Simulation summary

| Compound | Space group | System | experiment | Theory | Remark | Result |
|---|---|---|---|---|---|---|
| Pd2PtS3 | P42/mmc | - | - | r2SCAN | - | net spin moment 0.00 Bohr magnetons per atom |
| orthorhombic Be₂SnGeP₄ | P222₁ | - | - | r2SCAN | - | LTC in the direction of easiest heat flow at 300 K from the phonon Boltzmann equation at the r2SCAN level 37.57 W/m·K; lattice thermal conductivity enhancement on isotopic purification at 300 K (r2SCAN) 18.1 % |
| tetragonal CaPb₅ | P4/mmm | - | - | r2SCAN | - | volumetric mass density 9.83 g cm⁻³; ΔE vs. competing phases 19 meV/atom; energy of cohesion 2.95 eV/atom; N(E_F) 0.31 per eV per atom |
| Mg13GeO12 | P4/nmm | - | - | r2SCAN | - | atomic volume 10.1 A^3/atom |
| orthorhombic NdB₂C | Pmma | - | - | r2SCAN | 4f moments left out | net spin moment 0.00 Bohr magnetons per atom |
| tetragonal AgCuHgSiTe₄ | I4̄ | temperature: 600, bands: hse06, carriers: holes, doping: 19 | - | strained cells' stresses (r²SCAN) | - | P-wave modulus (AMSET input) 73 GPa |
| monoclinic Be₂GeSiN₄ | Pc | - | - | HSE06 | - | theoretical smallest direct gap 6.17 eV; theoretical E_g^SOC 6.10 eV; volumetric mass density 4.17 g cm⁻³; ΔE vs. competing phases 3 meV/atom |
| Cu2Si2As3P | Pmn21 | wavelength: 633, thickness: 10 | - | r²SCAN, for the best-conducting or the mean polarisation | above a zero of ε1 at 1.77 eV that is too damped to count | lowest plasmon resonance energy (max-conductivity or avg. polarization) 17.47 eV |
| tetragonal RuO₂ (ruthenium dioxide) | I4/m | - | RuO2 (P42/mnm): bulk modulus = 270 GPa | r²SCAN+rVV10 | - | bulk elastic modulus 124 GPa |
| TlAlO3 | P63/mmc | - | - | r2SCAN | - | formation energy from the elements -1.95 eV/atom |
| trigonal W₂Si₃O₁₂ | P321 | - | - | r2SCAN | - | volumetric mass density 4.27 g cm⁻³; ΔE vs. competing phases 36 meV/atom; energy of cohesion 6.42 eV/atom |
| rhombohedral Ba₃(AsO₄)₂ (barium arsenate) | R3̄m | (0001) slab | - | r2SCAN | - | E_surf 0.51 J/m2 |
| orthorhombic ordered ZnI₂.₅Cl₀.₅ (001) | Pmma | - | - | r2SCAN | - | ionization energy 5.74 eV |
| LiMgGa | Pnma | (210) surface | - | r2SCAN | - | work function 3.83 eV |
| Gd2W2O9 | P21/c | - | - | r2SCAN | - | volumetric mass density 8.51 g cm⁻³; ΔE vs. competing phases 0 meV/atom; energy of cohesion 6.79 eV/atom |
| monoclinic Bi₄Ni₂O₉ | P2₁/c | - | - | r2SCAN | - | bulk elastic modulus 116 GPa |
| orthorhombic ordered Hg₀.₂₅Zn₀.₇₅O (210) | Pmn2₁ | - | - | r2SCAN | - | E_surf 0.86 J/m2 |
| Li3Ta3OS2F12 | Cc | - | - | r²SCANh | - | total (electronic + ionic) dielectric constant 6.5 |
| hexagonal Zr₆Bi₂P | P6̄2m | - | - | the Boltzmann equation for a metal (r²SCAN, scaled by Ziman's formula, with PBEsol's spin-orbit correction) | - | Ziman resistivity ρ_e-ph at T = 77 K 24.71 μΩ·cm |
| cubic Ba₄Ni₃H₁₂ | Im3̄m | wavelength: 555, thickness: 200 | - | PBEsol, from the optical spectrum | - | plasma frequency of the conduction electrons 2.49 eV |
| Zr6Co16As7 | Fm-3m | - | - | a learned potential, Reuss's bound at 300 K, on a structure that the potential relaxed and DFT didn't | - | K_R (300 K, MLIP) 190.3 GPa |
| triclinic KNaNi₂O₄ | P1 | - | - | r²SCAN+U | - | shear modulus G 26 GPa; modulus of elasticity in tension 66 GPa |
| orthorhombic YWB₄ (010) | Cmmm | - | - | r²SCAN+rVV10 | - | work function 3.51 eV |
| rhombohedral GeAs₃ | R3̄m | - | - | r2SCAN | - | net spin moment 0.00 Bohr magnetons per atom |
| LuHO | P21/c | - | - | DD-r²SCANH with spin-orbit coupling | - | theoretical band gap 5.83 eV |
| monoclinic ordered Cd₀.₅Zn₀.₅P₂ | Pc | - | - | HSE06 | - | theoretical band gap 2.13 eV |
| CsReO4 | Cmc21 | - | - | PBE0 | - | atomic volume 22.9 A^3/atom |
| tetragonal Ba₂HfS₄ | I4/mmm | - | - | r²SCAN+rVV10 | - | bulk elastic modulus 64 GPa |
| cubic PF₃ (phosphorus trifluoride) | I4̄3d | element: P | - | the Bethe-Salpeter equation for an X-ray absorption spectrum (on r²SCAN's bands) | - | X-ray absorption cross section at the first maximum of the phosphorus K edge from the Bethe–Salpeter equation 1.27 Mb |
| cubic RhPdAl₂ (221) | Fm3̄m | - | - | PBEsol | - | work function 4.54 eV |
| rhombohedral CdZnSeS | R3m | - | - | r2SCAN | - | net spin moment 0.00 Bohr magnetons per atom |
| trigonal MgBeMo₃O₈ | P3m1 | - | - | HSE06 | - | theoretical band gap 3.15 eV |